Simulation summary

amorphous In2O3, In atom (bonded to 6 O; 2.29 Å from the defect) at an O vacancy (charge +2; the missing O was bonded to 4 In; nearest metals In at 2.1 Å, In at 2.2 Å, In at 2.3 Å, In at 2.7 Å and In at 3.5 Å) by r2SCAN (remark: such values missed their lab check, which had only other elements; a learned potential made the glass; the structure isn't a minimum in HSE06; includes a lasting rearrangement of the glass) => ¹¹⁵In NMR quadrupolar coupling parameter C_Q -194 MHz, quadrupolar asymmetry parameter η$_{Q}$ 0.39
hydroxyl-terminated α-Al$_{2}$O$_{3}$(0001), 15.3 bridging OH per nm², reaction O-H* + ZnEt2 → O-ZnEt* + C2H6 (first ligand exchange), slab model with a 1.37 nm² lateral cell by ωB97M-V//r²SCAN+rVV10 (remark: r2SCAN+rVV10 missed its lab check on barriers) => E$_{a}$ from the adsorbed state 0.84 eV, ΔE‡ measured from the infinitely separated reactants -0.09 eV, activation energy of the reverse reaction starting from the adsorbed products 1.87 eV, energetic span of the reaction path, desorption included (largest rise from any state to a later one) 0.84 eV